Tl2Ga2S2TeSe in Pm
functional: GGA-PBEsol
remark: doubtful: the gap is so narrow that the bands may be inverted
average electron effective mass: 0.17 m_0

RbGaAsH in No. 156
functional: HSE06 hybrid DFT
average electron effective mass: 0.11 m_0

Zr3PtS4Se2Te2 in No. 1
functional: HSE06+D3(BJ)
average electron effective mass: 0.46 m_0

Rb2MgZnSTe2 in No. 8
functional: DFT-LDA
average electron effective mass: 0.20 m_0